First-principles data

Lu2O2(SeO3) in Cmc21
functional: r2SCAN meta-GGA
calculated density: 7.25 g/cc
signed distance to the hull of all other phases (positive above): 31 meV per atom
cohesive energy (E<sub>coh</sub>): 5.88 eV atom⁻¹

Y<sub>2</sub>Fe<sub>3</sub>Co<sub>14</sub> in R-3m, no. 166
functional: r2SCAN meta-GGA
calculated density: 7.99 g/cc
signed distance to the hull of all other phases (positive above): 55 meV per atom
cohesive energy (E<sub>coh</sub>): 4.73 eV atom⁻¹
DOS at the Fermi level: 0.98 per eV per atom

KLaMn<sub>4</sub>As<sub>4</sub> in P4/mmm, no. 123
functional: r2SCAN meta-GGA
calculated density: 5.25 g/cc
signed distance to the hull of all other phases (positive above): 8 meV per atom
cohesive energy (E<sub>coh</sub>): 3.73 eV atom⁻¹
DOS at the Fermi level: 0.14 per eV per atom

KAuS<sub>2</sub> in P4/mbm, no. 127
functional: r2SCAN meta-GGA
calculated density: 5.02 g/cc
signed distance to the hull of all other phases (positive above): -23 meV per atom
cohesive energy (E<sub>coh</sub>): 3.25 eV atom⁻¹

manganic oxide (Mn<sub>2</sub>O<sub>3</sub>) in C2/m, no. 12
functional: r2SCAN+rVV10
calculated density: 4.98 g/cc
cohesive energy (E<sub>coh</sub>): 5.02 eV atom⁻¹
expt.: Mn2O3 (Ia-3): cohesive energy = 2267.9 kJ/mol, or 4.701 eV per atom (298.15 K, atomisation enthalpy at 298 K); Mn2O3 (bixbyite, Ia-3): density = 5.02 g/cm³ (mineral, cubic form stabilised by trace Fe)

hollandite KIr<sub>4</sub>O<sub>8</sub> in I4/m, no. 87
functional: DFT (PBEsol)
calculated density: 9.70 g/cc
DOS at the Fermi level: 0.84 per eV per atom

BaHgO<sub>2</sub> in P6<sub>3</sub>/mmc, no. 194
functional: r2SCAN meta-GGA
calculated density: 6.65 g/cc
cohesive energy (E<sub>coh</sub>): 3.79 eV atom⁻¹

NaAg<sub>3</sub>O<sub>2</sub> in Ibam, no. 72
functional: r2SCAN meta-GGA
calculated density: 6.61 g/cc
signed distance to the hull of all other phases (positive above): -34 meV per atom
cohesive energy (E<sub>coh</sub>): 3.13 eV atom⁻¹